Simulation summary

With HSE06 (relaxed in HSE06), we obtain for vacant O site in low-density amorphous InGaZnO4 (mass density 5.53 g/cm³) (168-atom supercell, sample 4, EF at the CBM, referenced to ½O2) (remark: a learned potential made the glass; not checked against measurements; corrected for the glass's own relaxation) a formation energy at the most stable site in charge state +2 of 2.71 eV.

With HSE06 ΔSCF on r²SCAN+rVV10 geometries, we obtain for a surface O atom (bonded to 3 Mg, and to Ti of the adsorbate; 0.4 Å above the adsorbate-free surface's top heavy atom) beside intact adsorbed TiCl4 on hydroxylated MgO(111), with 13.1 bridging OH per nm² (coverage 1.09 per nm²) (remark: its lab check passed, but had no case like this; a bond of the surface opens) an EB(O 1s) (adsorbate-free surface E_vac = 0, calibrated to one experimental line) of 533.13 eV and an O 1s CLS relative to the substrate component of 1.04 eV.

Calculations on an N atom (bonded to 2 C and Sn; accepting an H bond from O) of intact adsorbed Sn(NMe2)4 on a-HfO2 functionalized with OH at 6.7 groups/nm² (surface concentration Γ = 0.84 nm⁻²) with r²SCAN ΔSCF on r²SCAN+rVV10 geometries (remark: its lab check passed, but had no case like this; one small patch, and a learned potential made the glass; at best metastable, as a reacted form is lower; a bond of the surface opens) yield an EB(N 1s) (adsorbate-free surface E_vac = 0, calibrated to one experimental line) of 403.18 eV.

With r²SCAN+rVV10, we obtain for the reaction Al-O + NH3 → Al-NH2 + H-O of one molecule with one Al-O bond in amorphous-phase Al2O3 (single typical site: bond length 1.82 Å, Al under attack with 5 O neighbors, departing O with 3 Al neighbors and angles to the bond of 118° and 132°) (remark: a learned potential made the glass; other bonds change too; the attacked bond doesn't fully break) a ΔZPE‡ relative to the separated gas molecule and glass host of 0.06 eV and a ZPE(products) − ZPE(free reactant molecule) − ZPE(empty glass) of 0.18 eV.

Calculations on the reaction CH3CH2CH2CH2* → CH3CH2CH2CH* + H* on Si-terminated tetragonal WSi2(112) with harmonic transition-state theory on RPBE//rev-vdW-DF2 (remark: the barrier may be too low, as DFT didn't follow the whole path) yield a log10 of the forward rate coefficient in s⁻¹ at 200 °C of -3.8, a log10 of the forward rate coefficient in s⁻¹ at 300 °C of -0.9, a log10 of the forward rate coefficient in s⁻¹ at 400 °C of 1.2 and a log10 of the site-normalized backward rate constant in s⁻¹ at unit coverages, 300 °C of 2.4.

Calculations on SiHF3 adsorbed on the Si-terminated NbSi2(10-12) surface with optB88-vdW//rev-vdW-DF2 (remark: the same calculation in rev-vdW-DF2 missed its lab check on binding energies; some starts fell apart, so it may be short-lived) yield a harmonic-oscillator adsorption free energy at 10 Pa, 200 °C of 0.79 eV, a harmonic-oscillator adsorption free energy at 10 Pa, 300 °C of 1.01 eV and a harmonic-oscillator adsorption free energy at 10 Pa, 400 °C of 1.22 eV.

Calculations on the reaction CH3OH* → CH3O* + H* on Ni(111) with RPBE//rev-vdW-DF2 yield an activation barrier relative to the adsorbed reactant of 1.06 eV and a transition-state energy relative to the gas-phase reactant of 1.06 eV.

Calculations on the gas-phase reaction Y(acac)3 → Y(acac)2 + acac (acac: acetylacetonato) with PBE0-D3(BJ) (remark: not checked against measurements; the functionals disagree widely) yield a bond dissociation energy at 298 K (as an enthalpy) of 478.4 kJ/mol and a ΔS of reaction at T = 298 K and p = 1 bar of 197 J/(mol K).

Calculations on the etch step (*O)2ZrF2 + HCl(g) → (*O)ZrClF2···*OH (HCl adding across the Zr-O back bond; once the site has reacted with 1 HF; Zr in place of the reacting Si atom; the site also has a dative bond to *OH) on α-cristobalite SiO2(101) with 4.9 single silanols per nm² (1.63 nm² cell) with rev-vdW-DF2//r²SCAN+rVV10 (remark: r2SCAN+rVV10 missed its lab check on barriers) yield an activation barrier relative to the adsorbed reactants of 0.20 eV, a saddle-point energy relative to the separated-reactant asymptote of -0.19 eV, an Ea (reverse) of 0.26 eV and a largest energy rise from any state to a later one on the reaction profile (overall barrier) of 0.20 eV.

Calculations on a free-standing (211) film of 4 cation layers cut from antipolar orthorhombic (Pbca) Hf0.5Zr0.5O2 (indexed on a 10.0 × 5.2 × 5.1 Å cell, Hf and Zr in alternate planes, bare) with r²SCAN+rVV10 (remark: not checked against measurements) yield a mean cation Bader charge QB in cation layer 1 from the higher-vacuum-level side of 2.64 e, a mean cation Bader charge QB in cation layer 2 from the higher-vacuum-level side of 2.67 e, a mean cation Bader charge QB in cation layer 3 from the higher-vacuum-level side of 2.67 e and a mean cation Bader charge QB in cation layer 4 from the higher-vacuum-level side of 2.64 e.

Calculations on a Cl atom (bonded to Si of the surface; one of 3 alike) of reacted NbCl5 (split into Cl2Nb (on Si) and 3 × Cl (on Si)) on clean (100) surface of silicon with p(2×2) ordering of buckled dimers (surface concentration Γ = 0.85 nm⁻²) with r²SCAN ΔSCF on r²SCAN+rVV10 geometries (remark: not checked against measurements; other products may be lower) yield a shift in chlorine 2p3/2 binding energy from the average for nonequivalent chlorine atoms bonded to niobium in NbCl5 vapor of -1.92 eV, an initial-state part of the Cl 2p3/2 shift (relative to Cl bonded to Nb in gaseous NbCl5, the mean over its unlike such atoms) of -0.55 eV and a final-state (screening) part of the Cl 2p3/2 shift (relative to Cl bonded to Nb in gaseous NbCl5, the mean over its unlike such atoms) of -1.37 eV.

Calculations on an O atom (bonded to 2 In, 1 Ga and 1 Zn at 1.93 to 2.26 Å) in amorphous InGaZnO_x (In/Ga/Zn molar ratio 4/2/3) (melt-quench model no. 2, without defects) with LAK on r²SCAN geometries (remark: such values missed their lab check; a learned potential made the glass) yield a ¹⁷O quadrupolar coupling constant C_Q of 2.69 MHz.

With HSE, we obtain for the Mg_Al substitutional defect in an Mo(110)/amorphous Al2O3/Mo(110) metal-insulator-metal stack (2.9 Å from the outer electrode plane, interface 1, nearest neighbours 4 O, 8.9×10¹³ per cm²) (remark: one site in one model; includes another atom's leaving its site; includes a wider rearrangement of the stack; a hybrid's energy for a metal is a doubtful reference; not checked against measurements) a formation energy at the electrode's Fermi level (against hcp Mg and fcc Al) of -0.03 eV.

Calculations on the B step (close-packed, with a triangular microfacet) on the (111) surface of NiSi2 (fluorite structure, unreconstructed, terrace ending in a whole Si-Ni-Si layer, one layer high, from the vicinal (110) surface with terraces 4.4 Å wide, second lowest-energy edge termination in PBEsol at midway chemical potentials, whose least coordinated atom is Ni with 4 neighbours, with 1 fewer Si atom per period than the crystal and its terraces would have) with GGA-PBEsol (remark: rough, as it depends on the slab's thickness; such dipoles came out smaller than the few measured ones) yield a step dipole moment per repeat unit (positive when it reduces the work function) of -0.047 D.

With r²SCAN+rVV10, we obtain for the reaction HfCl4 → HfCl3* + Cl* at a full inhibitor layer of acetic acid (bound by AcOH → C2H3O2* + ½ H2; 7.6 per nm²) on bare Ru(0001) (1.57 nm² cell) (remark: the inhibitors move aside, over an unknown barrier) a Bader atomic charge of the Ru atom taking part in the reaction, at the transition state of 0.17 e, a Bader atomic charge of the Hf atom taking part in the reaction, at the transition state of 2.47 e and a Bader atomic charge of the Cl atom taking part in the reaction, at the transition state of -0.59 e.

With scalar-relativistic ωB97M-V, we obtain for a single gas-phase pair of neutral Ar and Zr atoms (head-on impact, CM-frame energies, lowest electronic state obtained) (remark: not checked against measurements) a classical turning point at 1000 eV of 0.550 Å and a classical turning point at 3000 eV of 0.3761 Å.

Calculations on heavily nitrogen-doped 4H-SiC (P6_3mc) with 1.56% silicon-site substitution (7.6×10²⁰ cm⁻³) (periodic neutral impurity centers of C1h symmetry, pseudo-cubic site with a first shell of 4 C, pristine r2SCAN lattice vectors, non-SOC calculation) with LAK on r²SCAN geometries (remark: not checked against measurements; another form is close in energy, and other methods may prefer it; the valence band edge is ill-defined) yield a doping-induced valence-band-edge shift ΔEv for the lowest split component (minority spin) of -0.227 eV, a VBM spectral weight in the lowest of its split levels (minority spin) of 20 %, a doping-induced energy shift of the second-lowest VBM sublevel, minority spin of 0.005 eV, a spectral weight of the second-lowest VBM-derived level (minority spin) of 49 %, a shift on doping of the third-lowest level into which the valence band edge splits (minority spin) of 0.497 eV and a spectral weight of the third-lowest level into which the valence band edge splits (minority spin) of 21 %.

Calculations on Rh(CH2CHCHCH2)* + O* -> Rh(CH2CHCCH2)* + OH* on Rh (211) with harmonic transition-state theory on rev-vdW-DF2 (remark: this method missed its lab check on barriers) yield a lg(kf/s⁻¹) at 200 °C, site-normalised, unit coverages of -2.9, a lg(kf/s⁻¹) at 300 °C, site-normalised, unit coverages of -0.2, a lg(kf/s⁻¹) at 400 °C, site-normalised, unit coverages of 1.8 and a log10 of the site-normalized backward rate constant in s⁻¹ at unit coverages, 300 °C of 0.0.

With r²SCAN on r²SCAN+rVV10 geometries, we obtain for an I atom (bonded to H, and to Co of the surface) of intact adsorbed HI on (111)-oriented CoSi2 with a bare surface ending in the atomic planes Si, Co, Si (surface concentration Γ = 0.91 nm⁻²) (remark: at best metastable, as a reacted form is lower) a ground-state partial charge on I from Bader analysis of 0.19 e, an I Bader charge (core-hole state, incl. hole charge) of 0.32 e and a Bader electrons gained by the adsorbate upon core-hole creation (overestimates the charge transfer) of 0.80.

With r²SCAN, we obtain for the Si-H pair (Si_Ge–H_i) in germanium (at the measured lattice, charge +1, C3v symmetry, local vibrational mode: the 3rd highest of 4, a bend or wag of H across its bonds to Si and Ge, 2-fold degenerate) a KE(defect H)/KE(mode) of 0.82, a KE(defect Si)/KE(mode) of 0.06, a fraction of the mode's kinetic energy on a Ge atom 2.38 Å from the defect's Si atom (largest fraction among 3 such atoms) of 0.03, a 2nd largest fractional contribution to the mode kinetic energy among the 3 Ge neighbours 2.38 Å away from the Si of the defect of 0.03 and a 3rd largest fractional contribution to the mode kinetic energy among the 3 Ge neighbors 2.38 Å away from the Si of the defect of 0.02.

With LC-ωPBE-D3(BJ)/SMD//B3LYP-D4, we obtain for the reaction in which aqueous H2O2 oxidizes the germanium–germanium bond of the Ge(SiH3)2(OH)-GeH3 cluster model for SiGe (3 extra explicit waters, c(etchant) = 1 mol/L, oxidation in one step) (remark: this method missed its lab check; B3LYP-D4 and ωB97M-V disagree, so the saddle may be misplaced; ωB97M-V's barriers for Ge and SiGe are far above those from measured etch rates) a Δ‡G at 25 °C (greatest increase from the reactants or any preceding local minimum) of 193.0 kJ/mol and a common logarithm of the transition-state theory (TST) rate per bond per second in 1 molar etchant at 25 °C of -21.0.

With rev-vdW-DF2//r²SCAN+rVV10, we obtain for the etch step (*N)2(*NH)SiBr + HF(g) + H2O(g) → (*N)2SiBrF···*NH2 + H2O(g) (HF adding across the Si-N back bond (to *NH), with H2O as the proton's relay) on (0001)-oriented β-Si3N4 covered by NH2 and NH species at respective areal densities of 6.0 and 6.0 per nm² (A_cell = 1.50 nm²) (remark: r2SCAN+rVV10 missed its lab check on barriers; other bonds change too; the product isn't quite the equation's) a reverse activation energy relative to the adsorbed products of 2.06 eV.

Calculations on the reaction Ta(N(CH3)2)4N* + H* → Ta(N(CH3)2)3N* + HN(CH3)2* on N-terminated ε-TaN(10-11) with harmonic transition-state theory on RPBE//rev-vdW-DF2 yield a lg(kf/s⁻¹) at 200 °C, site-normalised, unit coverages of -10.1, a lg(kf/s⁻¹) at 300 °C, site-normalised, unit coverages of -6.0, a lg(kf/s⁻¹) at 400 °C, site-normalised, unit coverages of -3.1 and a log10 of the site-normalized backward rate constant in s⁻¹ at unit coverages, 300 °C of -22.0.

With PBEsol + Boltzmann transport with a constant mean free path, we obtain for cubic Laves phase Ni2Zr (r2SCAN-optimized geometry) (remark: not checked against measurements; the lattice has imaginary phonons at 295 K in one or more functionals) a transverse orbital magnetoresistance Δρ/ρ at Bλ = 100 T nm (averaged over three axes) of 1.4 %, a transverse orbital magnetoresistance Δρ/ρ at Bλ = 1000 T nm (averaged over three axes) of 44 %, an orbital Δρ∥/ρ0 averaged over three axes at Bℓ = 100 T·nm of 0.74 % and an orbital Δρ∥/ρ0 averaged over three axes at Bℓ = 1000 T·nm of 16 %.

With PBE0-D3(BJ)//ωB97X-D3(BJ), we obtain for the gas-phase dissociative electron attachment e⁻ + RuH(CO)2 → Ru(CO)2 + H⁻ (remark: not checked against measurements) a thermochemical threshold at 0 K of 2.06 eV.

With HSE06 (partly with r²SCAN force constants) + T-matrix and Boltzmann transport, we obtain for Sc substituting for Ga (Sc_Ga) in monoclinic gallium sesquioxide (neutral defects on octahedrally coordinated Ga sites at 1×10²⁰ cm⁻³) (remark: the same calculation in r2SCAN missed its lab check) an average phonon-defect scattering rate at 1.5 THz due to the mass difference only of 0.051 ns⁻¹, an average phonon-defect scattering rate at 2 THz due to the mass difference only of 0.18 ns⁻¹, an average phonon-defect scattering rate at 3 THz due to the mass difference only of 0.91 ns⁻¹, an average phonon-defect scattering rate at 4 THz due to the mass difference only of 6.5 ns⁻¹ and an average phonon-defect scattering rate at 6 THz due to the mass difference only of 17 ns⁻¹.

With r²SCAN, we obtain for the bcc Mo(110) / 7.1 Si atoms per nm² / bcc Mo(110) junction (listed from the bottom up, close-packed rows parallel) (remark: this method missed its lab check; an idealized interface; the parted faces rebuild; a lower structure may exist) a smallest work of separation among the possible fracture planes of 4.74 J/m².

With GGA-PBEsol, we obtain for Mo_2 on clean RuO2(110) (lowest-energy isomer identified, without surface reaction) (remark: the same calculation in r2SCAN+rVV10 missed its lab check; includes a change of the slab's own moment; a much lower form may have been missed; rests on an intact structure that is metastable against reacting with the surface; the slab's magnetism may be an artefact) an Eb = [n E_adatom/slab − E_cluster/slab − (n − 1) E_slab]/n of 0.14 eV and a detachment energy of one atom to an isolated adatom of 0.28 eV.

Calculations on a Zn atom (bonded to 4 O; to 5 O without the defect; 2.39 Å from the defect) at an O vacancy (charge +2; the missing O was bonded to 2 In and 2 Zn; nearest metals Zn at 2.2 Å, Zn at 2.4 Å, In at 2.5 Å, In at 2.7 Å and Ga at 2.9 Å) in amorphous InGaZnO_x (In/Ga/Zn molar ratio 2/1/1) with HSE06 on r²SCAN geometries (remark: such values missed their lab check; a learned potential made the glass; includes a lasting rearrangement of the glass) yield a ⁶⁷Zn quadrupolar coupling constant C_Q of 42.2 MHz.

With RPBE ΔSCF on r²SCAN+rVV10 geometries, we obtain for a surface Al atom (bonded to 6 Ru and 4 Al, and to Cl of the adsorbate; level with the adsorbate-free surface's top heavy atom) beside reacted SiH2Cl2 (split into ClSi (on Ru), 2 × H (on Ru) and Cl (on Al and Ru)) on RuAl(110) (clean surface) (surface concentration Γ = 1.00 nm⁻²) (remark: its lab check passed, but had no case like this; other products may be lower) an Al 2p3/2 CLS relative to the substrate component of 0.98 eV.

With B3LYP-D4/C-PCM, we obtain for the third transition state in the aqueous cleavage of the Si-C bond of SiF3-CH3 (a cluster model of a low-k organosilicate) by F⁻ (4 further explicit waters, etchant at 1 mol/L, associative path; at this point: Si-C breaks and H transfer) a Si(central)–C(leaving) bond length of 2.156 Å and a modulus of the imaginary frequency ωi of 1517 1/cm.

With r²SCAN molecular dynamics, we obtain for the recoil ejection of Cu from the surface of initially clean Cu(111) with 13.7 H atoms added per nm² (kick along the outward normal to the Cu atom, which has 9 Cu-Cu and 3 Cu-H bonds to the surface and lies 0.79 Å below the highest atom, 0.66 nm² cell at 0 K) (remark: this method missed its lab check on differences between elements' cohesive energies; it passes close to another atom; from the kinematics of one elastic head-on hit from behind, so not a sputtering threshold) a minimum incident He ion energy to reach the recoil threshold of 24.7 eV, a minimum incident Ne ion energy to reach the recoil threshold of 7.51 eV, a minimum incident Ar ion energy to reach the recoil threshold of 5.80 eV, a minimum incident Kr ion energy to reach the recoil threshold of 5.60 eV, a minimum incident Xe ion energy to reach the recoil threshold of 6.25 eV and a minimum electron kinetic energy needed to reach the recoil threshold of 140 keV.